First-principles data

decomposition of H₂O* into OH* and H* over Ir(211) with MeCp preadsorbed at 1.6 × 10¹⁴ cm⁻², simulation cell of 1.82 nm² in the surface plane | rev-vdW-DF2 | breaking O-H bond distance at the TS: 1.38 Å | rigid-slab imaginary frequency at the first-order saddle point, given as a positive number: 1082 cm-1 | net atomic Bader charges summed over the adsorbate in the transition state: -0.20 e | ZPE(TS) − ZPE(reactant state): -0.18 eV